DFT results

HSE06 at r2SCAN's lattice gives the $\mathrm{Al_{In}}$–$\mathrm{Mo_{In}}$ center in bixbyite In$_{2}$O$_{3}$ (Ia$\bar{3}$) (C1 geometry, q = +3) (remark: the structure may be metastable in r2SCAN; further local modes may be missing) a length of the shortest Al–O bond at the defect center of 1.848 Å.